Formula	Symmetry	Theory	Shear modulus [GPa]	Young's modulus [GPa]
CaNaSb	Pnma, orthorhombic	r2SCAN	11	29
Cd5SSe4	P3m1, trigonal	r²SCAN+rVV10	14	39
Rb5Zr4F21	P21	r²SCAN+rVV10	16	41
Be3Li4O5	C2, monoclinic	r2SCAN	87	212
Fe2GaGe2SiY2	P1, triclinic	r2SCAN	59	148
Fe7Sc4Si	P-3m1, trigonal	r2SCAN	75	185
CdTeS3	P21/c	r2SCAN	13	31
La3PbRu	Pnma, orthorhombic	r2SCAN	17	46
MoN2	P63/mmc	r2SCAN	217	539
YCr2Fe2Al8	Fmmm	r2SCAN	82	195
titanium(III) phosphide	F-43m, cubic	r2SCAN	12	34